When AlCd2Mg (Cmcm, No. 63) is calculated with SG4 (remark: doubtful: the k-mesh, or the interpolation on it, may be too coarse), the density of states N(E) averaged over approximately EF ± 0.4 eV is 0.343 states/eV per atom.
We ran r2SCAN meta-GGA on InTlCu2Se4 (P2221, No. 17) (m/n superlattice, m = 2, n = 2) and found that its crystal density is 6.292 g/cm^3, its average nearest-neighbour interatomic distance is 2.477 Å, its a-axis lattice constant is 5.855 Å, its cell parameter along the b axis is 11.77 Å, its cell length c is 5.840 Å and its mean In–neighbor distance (4 nearest neighbors) is 2.629 Å.
We ran GGA-PBEsol on ScAuCd (P4/mmm) and found that its V/N is 19.0 Å³/atom.
We ran OFR2 on PtYSiGe (Amm2, No. 38) (m/n superlattice, m = 1, n = 1) and found that its density of states N(E) averaged over approximately EF ± 0.4 eV is 0.320 states/eV per atom.